[r2SCAN] Sr2Zn6Ge3 (P-62m, #189): L* value = 77, redness (a*) = -1, CIE 1976 b* coordinate = -5, CIE 1976 a,b chroma = 5